Computed values

* YHfN2 (space group R-3m): HSE06 calculated band gap 0.00 eV
* tetragonal intermetallic Ti2WGa2 (space group No. 127): r²SCAN calculated band gap 0.00 eV